At the linear response in r²SCAN level, tetragonal Sc$_5$SiSe$_4$ (I4/m) shows an electron-phonon coupling constant λ of 0.34.
At the linear response in r²SCAN level, cubic CuPt$_7$ (Fm$\bar{3}$m) shows an electron-phonon coupling constant λ of 0.46.
According to linear response in r²SCAN, orthorhombic CoNdSi$_2$ (Cmcm) has an electron-phonon coupling constant λ of 0.59.
At the linear response in r²SCAN level, monoclinic NbZr$_2$C$_2$ (C2/m) shows an electron-phonon coupling constant λ of 0.42.
At the linear response in r²SCAN level, cubic ZnNi$_6$Pr$_{12}$ (Im$\bar{3}$) shows an electron-phonon coupling constant λ of 0.658.
According to linear response in r²SCAN, Sc2RuZn3 (R-3m) has an electron-phonon coupling constant λ of 0.42.
At the linear response in PBEsol level, orthorhombic RuYB$_2$ (Pnma) shows an electron-phonon coupling constant λ of 0.97.
According to linear response in r²SCAN, CaBe2Ge2-type Ni2SmAs2 has an electron-phonon coupling constant λ of 0.47.
At the linear response in r²SCAN level, trigonal ZrY$_2$N$_3$ (P$\bar{3}$m1) shows an electron-phonon coupling constant λ of 0.42.
At the linear response in r²SCAN level, rhombohedral BiSc$_2$S (R$\bar{3}$m) shows an electron-phonon coupling constant λ of 0.50.
At the linear response in r²SCAN level, tetragonal Ru$_2$CaGe$_2$ (I4/mmm) shows an electron-phonon coupling constant λ of 0.20.
At the linear response in PBEsol level, rhombohedral Ti$_4$CN$_3$ (R$\bar{3}$m) shows an electron-phonon coupling constant λ of 0.54.